First-principles data

crystal; system; functional; remark; E_vac(modified) − E_vac(unmodified), each relative to the potential deep in the slab [eV]
reconstructed hydroxylated (0001) surface of hexagonal La2O3 with 5.0 of its OH groups per nm² replaced by bromine; A = 1.20 nm² per surface cell; RPBE//r²SCAN+rVV10; a rebuilt layer, which a real surface needn't reach; 2.59